DFT results

r²SCAN+rVV10 run on PtBaP (P2_13), Te dopant on a P site (Te_P), site fraction 1/8 finished: DOS within ~0.4 eV of EF = 0.389 states/eV per atom
SevenNet-0 (machine-learned potential) run on hexagonal lanthanum chloride finished: atomic volume = 27.4 Å^3/atom
PBE run on InGa2AlSb4 (Pm) finished: atomic volume = 31.7 Å^3/atom
PBEsol run on ZnMg5Hg2S4Se4 (Imm2) finished: density = 4.375 g/cm^3, average distance from each atom to its closest neighbor = 2.461 angstrom, a = 8.242 angstrom, unit-cell edge length b = 8.247 angstrom, unit-cell edge length c = 11.53 angstrom, average distance d_avg from Zn to the 4 nearest atoms = 2.428 angstrom